Calculated properties

Q: What does r2SCAN meta-GGA give for ScCo2RuB in P4/mmm, no. 123?
A: The resistivity times mean free path along worst axis is 25.1 ×10⁻¹⁶ Ω m² and the spin polarisation of current is -13 %.

Task: estimate the r2SCAN meta-GGA result for Hf5MnZn4 in P4/mmm, no. 123.
Answer: resistivity times mean free path along worst axis 103 ×10⁻¹⁶ Ω m²

Q: What does r²SCAN+rVV10 give for Ta2TeSe3 in P-6m2, no. 187?
A: The resistivity times mean free path along worst axis is 296 ×10⁻¹⁶ Ω m² and the spin polarisation of current is -8 %.

Q: What does r2SCAN meta-GGA give for Ta6Mo5Sn in Immm?
A: The resistivity times mean free path along worst axis is 17.3 ×10⁻¹⁶ Ω m².

Q: What does r2SCAN meta-GGA give for Ta8W2Ru in C2/m, no. 12?
A: The resistivity times mean free path along worst axis is 11.5 ×10⁻¹⁶ Ω m².

Task: estimate the r2SCAN meta-GGA result for TiNb4Mo3 in Pmmm, no. 47.
Answer: resistivity times mean free path along worst axis 11.7 ×10⁻¹⁶ Ω m²

Q: What does r2SCAN meta-GGA give for Y5PdGa2 in Pbam?
A: The resistivity times mean free path along worst axis is 71.6 ×10⁻¹⁶ Ω m².

Q: What does r2SCAN meta-GGA give for IrGe2 in I4/mcm?
A: The resistivity times mean free path along worst axis is 16.9 ×10⁻¹⁶ Ω m².

Q: What does r2SCAN meta-GGA give for MgPd6In3 in P21/m, no. 11?
A: The resistivity times mean free path along worst axis is 21.6 ×10⁻¹⁶ Ω m².

Task: estimate the r2SCAN meta-GGA result for ScRu2Si2 in Pbcm, no. 57.
Answer: resistivity times mean free path along worst axis 243 ×10⁻¹⁶ Ω m²

Q: What does r2SCAN meta-GGA give for TaRhAu in Imm2, no. 44?
A: The resistivity times mean free path along worst axis is 39.5 ×10⁻¹⁶ Ω m².

Q: What does r2SCAN meta-GGA give for Pt14AgSb in Cmmm, no. 65?
A: The resistivity times mean free path along worst axis is 8.22 ×10⁻¹⁶ Ω m².

Q: What does r2SCAN meta-GGA give for Sc2Cu2Ga in Immm, no. 71?
A: The resistivity times mean free path along worst axis is 15.0 ×10⁻¹⁶ Ω m² and the spin polarisation of current is 1 %.

Task: estimate the r2SCAN meta-GGA result for Fe3Ta2S8 in Pbam, no. 55.
Answer: resistivity times mean free path along worst axis 925 ×10⁻¹⁶ Ω m² and spin polarisation of current -100 %

Q: What does r2SCAN meta-GGA give for La8Sn2Ge in C2/m, no. 12?
A: The resistivity times mean free path along worst axis is 34.2 ×10⁻¹⁶ Ω m² and the spin polarisation of current is 6 %.

Q: What does r2SCAN meta-GGA give for LaAuSi3 in P2/m, no. 10?
A: The resistivity times mean free path along worst axis is 68.7 ×10⁻¹⁶ Ω m².